Simulation summary

We ran PBEsol+DMFT on CuV₂O₆ [P1̄, #2] (uniaxial ε_[001] = +1%, ε_⊥ = 0) and found that its long-time d-shell moment in the paramagnet (maximum over sites) is 0.808 μB and its largest instantaneous d-shell moment m_inst is 0.935 μB.

When PdAgO₂ [Pmmm, #47] (ε_biax = +1% in the (001) plane) is calculated with PBEsol+DMFT, the long-time d-shell moment in the paramagnet (maximum over sites) is 0.010 μB, the largest instantaneous d-shell moment m_inst is 0.869 μB and the mass enhancement factor is 1.017.

When Ti₃O [R3̄c, #167] is calculated with PBEsol+DMFT, the long-time d-shell moment in the paramagnet (maximum over sites) is 0.128 μB, the largest instantaneous d-shell moment m_inst is 1.623 μB and the mass enhancement factor is 1.246.

We ran PBEsol+DMFT on Sc5Co4Cu [P4/mmm] and found that its long-time d-shell moment in the paramagnet (maximum over sites) is 0.222 μB, its largest instantaneous d-shell moment m_inst is 1.421 μB and its mass enhancement factor is 1.296.

We ran PBEsol+DMFT on YCoRuP₂ [F222, #22] and found that its long-time d-shell moment in the paramagnet (maximum over sites) is 0.172 μB, its largest instantaneous d-shell moment m_inst is 1.435 μB and its mass enhancement factor is 1.195.

When Ti2CoAl3 [R-3m] is calculated with PBEsol+DMFT, the long-time d-shell moment in the paramagnet (maximum over sites) is 0.313 μB, the largest instantaneous d-shell moment m_inst is 1.659 μB and the mass enhancement factor is 1.314.

We ran PBEsol+DMFT on HfWTi₂C₄ [Pmmm, #47] and found that its long-time d-shell moment in the paramagnet (maximum over sites) is 0.023 μB, its largest instantaneous d-shell moment m_inst is 1.499 μB and its mass enhancement factor is 1.036.

When LaRh3Al2 [P6/mmm] is calculated with PBEsol+DMFT, the long-time d-shell moment in the paramagnet (maximum over sites) is 0.028 μB, the largest instantaneous d-shell moment m_inst is 1.149 μB and the mass enhancement factor is 1.064.

We ran PBEsol+DMFT on TaV₄W [F4̄3m, #216] and found that its long-time d-shell moment in the paramagnet (maximum over sites) is 0.000 μB, its largest instantaneous d-shell moment m_inst is 1.847 μB and its mass enhancement factor is 1.177.

We ran PBEsol+DMFT on VNi₂Ag [P4/mmm, #123] and found that its long-time d-shell moment in the paramagnet (maximum over sites) is 0.449 μB, its largest instantaneous d-shell moment m_inst is 1.954 μB and its mass enhancement factor is 1.470.

We ran PBEsol+DMFT on TaV₂Ge₆ [C222, #21] (keeping the TaNb₂Ge₆ lattice) and found that its long-time d-shell moment in the paramagnet (maximum over sites) is 0.392 μB, its largest instantaneous d-shell moment m_inst is 1.973 μB and its mass enhancement factor is 1.291.

When TiPt₄ [I4/m, #87] is calculated with PBEsol+DMFT, the long-time d-shell moment in the paramagnet (maximum over sites) is 0.136 μB, the largest instantaneous d-shell moment m_inst is 1.557 μB and the mass enhancement factor is 1.046.

When Fe2Pt3 [I4/mmm] (on the lattice of Fe2Ni3) is calculated with PBEsol+DMFT, the long-time d-shell moment in the paramagnet (maximum over sites) is 1.001 μB, the largest instantaneous d-shell moment m_inst is 2.000 μB and the mass enhancement factor is 1.891.

We ran PBEsol+DMFT on ScNi₂Si₂ [I4/mmm, #139] and found that its long-time d-shell moment in the paramagnet (maximum over sites) is 0.075 μB, its largest instantaneous d-shell moment m_inst is 0.970 μB and its mass enhancement factor is 1.146.

We ran PBEsol+DMFT on ordered Hf₀.₅Zr₀.₅TiAs [I4mm, #107] and found that its long-time d-shell moment in the paramagnet (maximum over sites) is 0.197 μB, its largest instantaneous d-shell moment m_inst is 1.642 μB and its mass enhancement factor is 1.191.

We ran PBEsol+DMFT on γ′-Co₄N and found that its long-time d-shell moment in the paramagnet (maximum over sites) is 1.727 μB and its largest instantaneous d-shell moment m_inst is 1.916 μB.